According to r2SCAN molecular dynamics, the recoil ejection of H from the surface of initially bare monoclinic HfO2(-111), then modified (added HBr: 0.8 per nm²) (kick along the outward normal to the H atom, which has 1 H-O bond to the surface and lies 0.39 Å below the highest atom, 1.31 nm² cell at 0 K, one trajectory after a recoil of 5.704 eV) has an atomic-sphere-projected spin magnetic moment of the hydrogen at 1.74 fs into the trajectory of 0.00 μB, an atomic-sphere-projected spin magnetic moment of the hydrogen at 4.18 fs into the trajectory of 0.00 μB, an atomic-sphere-projected spin magnetic moment of the hydrogen at 9.28 fs into the trajectory of 0.34 μB and an atomic-sphere-projected spin magnetic moment of the hydrogen at 18.51 fs into the trajectory of 0.38 μB.
According to r2SCAN molecular dynamics, the recoil ejection of H from the surface of β-Si₃N₄(0001) with Si–H and NH densities of 6.0 and 6.0 nm⁻² (5.23 eV primary knock-on atom H, 0.37 Å deeper than the outermost atom, 1 H–N bond to the slab, directed along the normal toward vacuum, 1.50 nm² cell, 0 K, one simulation) has an atomic-sphere-projected spin magnetic moment of the hydrogen at 1.84 fs into the trajectory of 0.00 μB, an atomic-sphere-projected spin magnetic moment of the hydrogen at 4.6 fs into the trajectory of 0.23 μB, an atomic-sphere-projected spin magnetic moment of the hydrogen at 10.62 fs into the trajectory of 0.36 μB, an atomic-sphere-projected spin magnetic moment of the hydrogen at 18.39 fs into the trajectory of 0.38 μB, an atomic-sphere-projected spin magnetic moment of the hydrogen at 26.32 fs into the trajectory of 0.38 μB and an atomic-sphere-projected spin magnetic moment of the hydrogen at 34.43 fs into the trajectory of 0.38 μB.